First-principles data

According to rigid-ion Morse (force field), ZnMg2O3 (P-3m1) (+1% biaxial strain parallel to (0001)) (remark: without LO-TO splitting) has a highest Γ-point phonon frequency of 702 1/cm.

At the r2SCAN level, TiTa2HfO8 (Pm) (external pressure of 8 GPa) shows a density of states N(E) averaged over approximately E_F ± 0.4 eV of 0.346 states/eV per atom, a DOS spin polarization near E_F of 38.78 % and a largest on-site spin moment of 0.594 μ_B.

At the rigid-ion Morse (force field) level, Ti2NiZnO6 (R3) shows a Voigt–Reuss–Hill shear modulus of 78.37 GPa, an E_VRH of 203.9 GPa, a c11 of 333.8 GPa, a c12 of 132.5 GPa, a c13 of 83.33 GPa and a c33 of 282.6 GPa.

At the r²SCAN+D3(BJ) level, Na2GeO3 (sodium germanate) (Cmc2_1) (+0.75% biaxial strain parallel to (001)) shows a conduction-band effective mass of 0.43 m0.

According to PBE, Ba2HfZrO6 (Fm-3m) (remark: doubtful: it includes the strain energy of another functional's geometry) has an E_f of -3.32 eV/atom.

At the MACE-MPA-0 (machine-learned potential) level, CdSe (P63mc) shows a V/N of 30.3 Å^3/atom.

According to PBEsol, B4N3P (Pmm2) (+3.6% uniaxial strain along [010], other dimensions held) has a mean NN distance of 1.650 Å, a shortest center-to-vertex distance in the N coordination polyhedron of 1.591 Å and a maximum first-shell bond length around nitrogen of 1.704 Å.

According to SCAN, Zn2CaP2 (P-3m1) has a calculated band gap of 1.10 eV.

According to PBE, Cd2RbAsS (I-4m2) has a frequency of the lowest Γ-point optical mode (negative values denote imaginary frequencies) of 20.47 1/cm.

At the PW91 level, TiO2(B) (C2/m) shows a calculated band gap of 2.82 eV. As measured, TiO2 (C2/m) has a band gap of 3.0 eV (TiO2 (B), n-type).

According to PBE, Zn5S3Se2 (R3m) (+2% [1-100] uniaxial strain, lateral dimensions fixed) has a mean NN distance of 2.399 Å, a shortest center-to-vertex distance in the Zn coordination polyhedron of 2.364 Å and a maximum first-shell bond length around zinc of 2.499 Å.

According to PET-MAD-S 1.6 (machine-learned potential), Zn2Sc2CP2 (P-6m2) has a V/N of 16.9 Å^3/atom.

At the r2SCAN level, TaCr3RbO9 (Pmn2_1) shows a magnetization M of 0.43 μ_B/atom.

According to PBE, Ta2W2Mo (I4mm) (+3% biaxial strain in the (001) plane) (remark: doubtful: the differences between the cells may be largely numerical noise or rounding) has a density of states N(E) averaged over approximately E_F ± 0.2 eV of 0.573 states/eV per atom.

According to MACE-MPA-0 (machine-learned potential), ScB3O6 (C2) has an E_f of -2.85 eV/atom.

At the r2SCAN level, alpha-Zr (P63/mmc) (remark: without LO-TO splitting) shows a highest Γ-point phonon frequency of 144 1/cm.

According to SevenNet-0+D3(BJ) (machine-learned potential), AlGaN2 (Pmn2_1) has a V/N of 10.9 Å^3/atom.

At the PBEsol level, Cu6FeGeS8 (F-43m) (-2.4% biaxial strain in the (001) plane, other dimensions held) shows a density of states N(E) averaged over approximately E_F ± 0.4 eV of 0.497 states/eV per atom, a DOS spin polarization near E_F of 4.64 %, a largest on-site spin moment of 2.237 μ_B and a direction-averaged in-plane stress σ_ip (positive for tension) of -5.077 GPa.

At the PBEsol level, AlMn (P4/mmm) (remark: not the ground state) shows an E_f of -0.10 eV/atom. As measured, AlMn (phase not stated) has a formation enthalpy of -43.4 kJ/mol.

At the SevenNet-l3i5 (machine-learned potential) level, InAl2Sb3 (P3m1) (-0.5% uniaxial strain along [0001]) (remark: without LO-TO splitting) shows a highest Γ-point phonon frequency of 271 1/cm.

At the PBEsol level, Ir2PtTiSi4 (Pm) (+3% [001] uniaxial strain) shows a maximum first-shell bond length around iridium of 3.118 Å and an average lateral strain of -1.175 %.

At the r2SCAN level, HfN (hafnium mononitride) (P6_3/mmc) (-3% biaxial strain parallel to (0001)) (remark: without LO-TO splitting) shows a highest Γ-point phonon frequency of 658 1/cm.

According to PBE, hcp aluminum has a bulk elastic modulus of 78 GPa. Experimentally, Al (Fm-3m) has a bulk modulus of 70 GPa (typical value).

According to r2SCAN, GaYP2 (P-4m2) has an E_f of -0.74 eV/atom.